Calculated properties

compound  space group  system  theory  remark  calculated largest gap near E_F [eV]  calculated gap between the highest occupied and lowest unoccupied levels [eV]  experiment
chalcopyrite ZnSnAs2  -  Hf replacing Sn (Hf_{Sn}), 1 of 8 replaced  PBE0  -  1.627  1.627  undoped ZnSnAs2 (chalcopyrite, I-42d): band gap = 0.73 eV (300 K)
AlB5N6  C2  Ge replacing B (Ge_{B}) (site 2 of 3), 1 of 20 replaced  DFT-HSE06  doubtful: the cell isn't fully relaxed  4.175  0.000  -